[PBEsol] YNiO3 in Pnma, (001) surface, 10.3 Å film: workfunction = 5.29 eV